Calculated properties

PBE0+SOC run on Nb2TaN5 [Cmc2_1] finished: excess enthalpy over a mechanical mixture of Cmcm Ta3N5 and Cmcm Nb3N5 = 2.804 meV per atom